{"formula": "Ca2CdIBr5", "sg": "Cm", "case": "-1.2% uniaxial strain along [010]", "xc": "PET-OMAD-S+D3(BJ) (machine-learned potential)", "energy relative to the unstrained cell [meV/atom]": 0.494, "uniaxial stress, positive in tension [GPa]": -0.448}
{"formula": "Ag2Rb2SeTe", "sg": "P-6m2, no. 187", "case": "-2% biaxial strain in the (10-10) plane", "xc": "vdW-DF3-opt2", "energy relative to the unstrained cell [meV/atom]": 3.863, "mean in-plane stress, positive in tension [GPa]": -1.019}
{"formula": "NiPt2Mg", "sg": "Cmmm, no. 65", "case": "+6.75% shear strain between [010] and [100]", "xc": "MACE-MPA-0 (machine-learned potential)", "energy relative to the unstrained cell [meV/atom]": 19.44, "shear stress [GPa]": 6.389}
{"formula": "vacancy-ordered double perovskite SnRb2Cl6", "case": "-2% uniaxial strain along [001]", "xc": "MACE-MPA-0 (machine-learned potential)", "energy relative to the unstrained cell [meV/atom]": 0.363, "uniaxial stress, positive in tension [GPa]": -0.184}
{"formula": "In4BAs2PSb2", "sg": "Cm, no. 8", "case": "-0.8% biaxial strain in the (001) plane", "xc": "r²SCAN", "energy relative to the unstrained cell [meV/atom]": 1.172, "mean in-plane stress, positive in tension [GPa]": -0.883}
{"formula": "ordered Rb2S0.5Se0.5", "sg": "P4/mmm, no. 123", "case": "-1% biaxial strain in the (001) plane", "xc": "WC", "energy relative to the unstrained cell [meV/atom]": 0.876, "mean in-plane stress, positive in tension [GPa]": -0.324}
{"formula": "GaHg2AgS4", "sg": "I-42m, no. 121", "case": "-1% biaxial strain in the (001) plane", "xc": "DFT-LDA", "energy relative to the unstrained cell [meV/atom]": 0.799, "mean in-plane stress, positive in tension [GPa]": -0.563}
{"formula": "In4AsPSb2", "sg": "I-4, no. 82", "case": "+2% uniaxial strain along [001]", "xc": "r²SCAN", "energy relative to the unstrained cell [meV/atom]": 1.843, "uniaxial stress, positive in tension [GPa]": 0.976}